HSE06 gives KMgH₉C₂O₁₀ (space group P1̄) a cell length a of 5.311 Å, a b of 6.686 Å and a unit-cell edge length c of 7.097 Å.